tungsten boride (W2B) in I4/mcm, No. 140 / r2SCAN+SOC / density of states within about 0.2 eV of the Fermi level: 0.521 states/eV per atom
Sn3HfSSe7 in P3m1, No. 156, -2.4% equibiaxial strain in (0001) / rVV10 (remark: without LO-TO splitting) / top optical phonon: 304 cm-1
ordered LiIn0.5Ga0.5S2 in I-4, No. 82 / HLE17 / hole mass (harmonic mean over directions): 0.951 m_e
VS2IBr in P-1, on the lattice of NbS2IBr / DD-PBE0+SOC / theoretical band gap: 1.90 eV
ZrIrP in P-62m / PET-MAD-S 1.6 (machine-learned potential) / bulk modulus: 195 GPa
BaSrBeAs2 in Cm / PET-MAD-S 1.6 (machine-learned potential) / shear modulus (Hill average): 25.41 GPa / Young's modulus (Hill average): 62.85 GPa / highest zone-centre vibration of the computed cell: 518.2 cm⁻¹ / energy of mixing from Sr2BeAs2 and Ba2BeAs2 in the Cmc21 structure: 8.328 meV/atom / Poisson's ratio (Hill average): 0.237 / longitudinal speed of sound in a polycrystal: 4.081 km/s
intermetallic Ti2PtPdIn2 in P-6m2, No. 187 / DFT-LDA / density of states within about 0.2 eV of the Fermi level: 0.710 states/eV per atom
Cs2H2FCl3 in Fmm2, No. 42 / optB88-vdW / theoretical band gap: 5.02 eV